DFT results

* Mo (molybdenum) [Im-3m], interstitial phosphorus atom (P<sub>i</sub>): r2SCAN meta-GGA relaxation volume in a 216-site supercell 20.1 Å^3, minimum interatomic distance between the defect atom and Mo 2.16 Å, Bader charge on the P point-defect atom -1.07 e
* amorphous In-Ga-Zn oxide (In:Ga:Zn = 3:1:2), O atom (bonded to 1 In, 1 Ga and 2 Zn; 3.52 Å from the defect) at interstitial H (charge +1; as a hydroxyl; nearest metals Zn at 2.3 Å, Zn at 2.5 Å, Zn at 2.5 Å, In at 2.6 Å and In at 2.7 Å): r2SCAN meta-GGA (remark: such values missed their lab check; a learned potential made the glass; the sign means little, as η is near 1) ¹⁷O quadrupolar coupling constant C_Q -2.62 MHz, EFG tensor asymmetry 0.95
* monoclinic (P21/c) ZrO2 with Gd on 12.5% of the cation sites, Ti on 6.25% of the cation sites and compensating vacancies on 3.12% of the O sites, stress-free, one quasi-random Zr26Gd4Ti2O62 cell: r2SCAN meta-GGA mean strain-clamped static permittivity, electronic plus ionic 22.8, smallest principal component of the clamped static dielectric tensor 17.2, intermediate principal clamped static permittivity ε^S 22.1, largest principal low-frequency dielectric constant, clamped (fixed strain) 29.1
* HfO<sub>2</sub> in the tetragonal P42/nmc phase with 12.5% lutetium and 12.5% tantalum substitution on the cation sublattice, no applied stress, one SQS realization with cell contents Hf<sub>24</sub>Lu<sub>4</sub>Ta<sub>4</sub>O<sub>64</sub>: HSE06 on r²SCAN+rVV10 geometries (remark: not checked against measurements) offset of the highest occupied level from that of the polar Pca2_1 phase, aligned at the anions -0.10 eV, conduction band minimum relative to that of the polar Pca21 phase (aligned at the anions) 0.08 eV